Simulation summary

## Pbcn BiVO4(010) on P21/c TaON(100)
r2SCAN+rVV10 results
interfacial work of separation: 1.73 J m-2
minimum atom–atom distance between film and substrate: 2.16 Å
interfacial dipole: -0.54 eV

## tetragonal RuO₂ (110)/tetragonal ZrSiO₄ (100)
r2SCAN+rVV10 results
remark: this method failed a lab check: work of separation
interfacial work of separation: 0.86 J m-2

## P4/nmm InBi(001) on I41/amd LuVO4(110)
r2SCAN+rVV10 results
remark: this method failed a lab check: work of separation
interfacial work of separation: 0.31 J m-2

## cubic Cu₁₅Si₄ (110)/hexagonal V₂AlC (0001)
r2SCAN+rVV10 results
interfacial work of separation: 4.19 J m-2
minimum atom–atom distance between film and substrate: 2.38 Å
Φ(Cu₁₅Si₄) − Φ(V₂AlC): -0.31 eV

## CuAu (101) on an IrO₂ (110) (rutile structure) substrate
r2SCAN+rVV10 results
interfacial work of separation: 1.92 J m-2
metal–substrate work of adhesion W_a (not exceeding 2σ_metal): 1.92 J m-2
wetting angle: 69 °
equilibrium interface separation d_eq: 1.57 Å

## hexagonal AlB₂ (0001)/rhombohedral CuInO₂ (011̄2)
r2SCAN+rVV10 results
remark: this method failed a lab check: work of separation
interfacial work of separation: 2.42 J m-2

## cubic Au (111)/orthorhombic BiTaO₄ (010)
r2SCAN+rVV10 results
remark: this method failed a lab check: work of separation
interfacial work of separation: 0.47 J m-2

## Ni (111) on a ZnTiO₃ (101̄4) (ilmenite structure) substrate
r2SCAN+rVV10 results
remark: this method failed a lab check: a work of adhesion's change between two substrates
interfacial work of separation: 1.56 J m-2
metal–substrate work of adhesion W_a (not exceeding 2σ_metal): 1.56 J m-2
wetting angle: 112 °

## Ag (001) on a Ti-terminated Ti₅Si₃ (101̄1) (Mn5Si3 structure) substrate
r2SCAN+rVV10 results
interfacial work of separation: 2.55 J m-2
metal–substrate work of adhesion W_a (not exceeding 2σ_metal): 2.55 J m-2
wetting angle: 14 °
equilibrium interface separation d_eq: 1.66 Å

## hexagonal WN (0001)/cubic Pd (111)
r2SCAN+rVV10 results
interfacial work of separation: 6.17 J m-2
minimum atom–atom distance between film and substrate: 2.70 Å
Φ(WN) − Φ(Pd): 0.14 eV

## orthorhombic AgCu₂PS₄ (010)/tetragonal Sr₃Ti₂O₇ (001)
r2SCAN+rVV10 results
interfacial work of separation: 0.54 J m-2
minimum atom–atom distance between film and substrate: 1.79 Å
interfacial dipole: 1.37 eV

## cubic Co₂FeAl (111)/orthorhombic RuAl₂ (001)
r2SCAN+rVV10 results
remark: this method failed a lab check: work of separation
interfacial work of separation: 3.60 J m-2

## cubic GaSb (111)A/rhombohedral MoS₂ (0001)
r2SCAN+rVV10 results
interfacial work of separation: 0.36 J m-2
minimum atom–atom distance between film and substrate: 3.21 Å
interfacial dipole: -0.64 eV

## Pb (111) on a HfSiO₄ (100) (zircon structure) substrate
r2SCAN+rVV10 results
remark: this method failed a lab check: a work of adhesion's change between two substrates
interfacial work of separation: 0.43 J m-2
metal–substrate work of adhesion W_a (not exceeding 2σ_metal): 0.43 J m-2
wetting angle: 94 °

## orthorhombic CaBr₂ (010)/tetragonal CuInTe₂ (001)
r2SCAN+rVV10 results
interfacial work of separation: 0.45 J m-2
minimum atom–atom distance between film and substrate: 2.60 Å
interfacial dipole: 0.21 eV

## Pnma Bi2S3(100) on F-43m AlAs(110)
r2SCAN+rVV10 results
interfacial work of separation: 0.51 J m-2
minimum atom–atom distance between film and substrate: 2.39 Å
interfacial dipole: -0.79 eV

## orthorhombic ZrGe (010)/monoclinic MoO₂ (101̄)
r2SCAN+rVV10 results
interfacial work of separation: 2.04 J m-2
minimum atom–atom distance between film and substrate: 1.99 Å
Φ(ZrGe) − Φ(MoO₂): -1.18 eV

## hexagonal AgAlO₂ (101̄0)/rhombohedral MoS₂ (0001)
r2SCAN+rVV10 results
interfacial work of separation: 0.43 J m-2
minimum atom–atom distance between film and substrate: 2.95 Å
interfacial dipole: -0.02 eV

## tetragonal Na₂HgO₂ (001)/hexagonal WSe₂ (0001)
r2SCAN+rVV10 results
interfacial work of separation: 0.31 J m-2
minimum atom–atom distance between film and substrate: 3.07 Å
interfacial dipole: -0.44 eV

## rhombohedral Ba₂NF (101̄4)/cubic SrO (100)
r2SCAN+rVV10 results
interfacial work of separation: 0.51 J m-2
minimum atom–atom distance between film and substrate: 2.81 Å
interfacial dipole: 0.33 eV

## Ir(001) on Pd2Si(11−21) (Fe2P structure)
r2SCAN+rVV10 results
interfacial work of separation: 4.28 J m-2
metal–substrate work of adhesion W_a (not exceeding 2σ_metal): 4.28 J m-2
wetting angle: 78 °
equilibrium interface separation d_eq: 1.50 Å

## Fddd TiSi2(111) on F-43m CdTe(110)
r2SCAN+rVV10 results
remark: this method failed a lab check: work of separation
interfacial work of separation: 0.59 J m-2

## Pd (111) on a BaWO₄ (001) (scheelite structure) substrate
r2SCAN+rVV10 results
remark: this method failed a lab check: a work of adhesion's change between two substrates
interfacial work of separation: 0.70 J m-2
metal–substrate work of adhesion W_a (not exceeding 2σ_metal): 0.70 J m-2
wetting angle: 129 °

## P6222 NbGe2(0001) on Pnma IrSi(101)
r2SCAN+rVV10 results
interfacial work of separation: 2.89 J m-2
minimum atom–atom distance between film and substrate: 2.42 Å
Φ(NbGe₂) − Φ(IrSi): -0.91 eV